Calculated properties

CH3CH2OH* → CH3CH2O* + H* on Ir(111) at a MeCp precoverage of 1.9 nm⁻², surface cell area 1.61 nm² by optB88-vdW//rev-vdW-DF2 (remark: not checked against measurements) → reaction energy E_rxn, non-interacting separate adsorbates 0.09 eV